DFT results

transition-state theory on r2SCAN+rVV10 (no better than guessing on published processes) predicts that the initial uptake of HfCl4 after the inhibitor butanal (100 Pa; a layer with a one-molecule gap in each cell wherever it stays) on amorphous Si3N4 with 4.3 NH2/nm² and 4.3 NH/nm² vs amorphous SiO2 with 4.1 OH/nm² (precursor partial pressure 10 Pa) (remark: this method missed its lab check on sticking probabilities; first steps on ideal surfaces, not a film's selectivity; one patch of a glass that a learned potential made; the slab has a lower form; this approach missed its lab check on selectivity) has a log10 of the uptake selectivity for Si3N4 over SiO2 (ratio of rates) at 150 °C of 0.0, a log10 of the uptake selectivity for Si3N4 over SiO2 (ratio of rates) at 250 °C of 0.0 and a log10 of the uptake selectivity for Si3N4 over SiO2 (ratio of rates) at 350 °C of 0.0.